r²SCAN gives K6Au2HgO in C2/m, no. 12 an absorption of a small sphere in water (400 to 700 nm) of 18 μm²/μm³ and an absorption of a small sphere in water (700 to 1350 nm) of 17 μm²/μm³.